DFT results

When Li$_7$TaO$_6$ (R3) ([11$\bar{2}$0]–[1$\bar{1}$00] shear strain: +4.5%) is calculated with DFT-r2SCAN (remark: doubtful), the effective mass of electrons is 2.92 m0.